Simulation summary

formula  symmetry  theory  result
AlGaSc3N5  I4mm  PET-MAD-S 1.6 (machine-learned potential)  V/N 10.4 Å³ per atom
MoNbB2  Amm2  optB88-vdW  mean density of states in a window of roughly ±0.2 eV centred on EF 0.403 states/eV per atom; average band velocity magnitude at EF 5.317 10⁵ m/s
PtCaBaO3  C2/m  GGA-PBEsol  calculated lowest direct bandgap 0.803 eV
Mg2Ge2P3As  C2  GGA-PBEsol  V/N 22.6 Å³ per atom